compound & system & method & remark & net growth per cycle (GPC) of Si at 100 °C [atoms/nm²] & net growth per cycle (GPC) of Ti at 100 °C [atoms/nm²] & net growth per cycle (GPC) of Si at 200 °C [atoms/nm²] & net growth per cycle (GPC) of Ti at 200 °C [atoms/nm²] & net growth per cycle (GPC) of Si at 300 °C [atoms/nm²] & net growth per cycle (GPC) of Ti at 300 °C [atoms/nm²] \\
\hline
AB-type thermal ALD process for TiSi$_{2}$ on Si/Ti-terminated C54-TiSi$_{2}$(131) (axes a < b < c) (A = Ti(N(CH$_{3}$)$_{2}$)4, B = Si$_{2}$H$_{6}$) & doses: 10 Pa for 2 s then 100 Pa for 10 s, with 5 s purges & a mean-field microkinetic model on RPBE//rev-vdW-DF2 (worse than guessing on published processes) & this model missed its lab check; the model has no sink for the precursor's carbon, so any that stays limits growth; saturation is unsure, as dense layers rebuild the surface; no growth of TiSi2; that may be false, as this functional puts deposition too far uphill & 0.00 & 0.00 & 0.00 & 0.00 & 0.00 & 0.00 \\
thermal ALD of Ti$_{5}$Si$_{3}$ on Si/Ti-terminated Ti$_{5}$Si$_{3}$(0001) from Ti(CH$_{3}$CH(CH$_{3}$)O)4, then Si$_{3}$H$_{8}$ & doses: 10 Pa for 2 s then 100 Pa for 10 s, with 5 s purges & a mean-field microkinetic model on RPBE//rev-vdW-DF2 (worse than guessing on published processes) & this model missed its lab check; the model has no sink for the precursor's carbon, so any that stays limits growth; no growth of Ti5Si3; that may be false, as this functional puts deposition too far uphill & 0.00 & 0.00 & 0.00 & 0.00 & 0.00 & 0.00 \\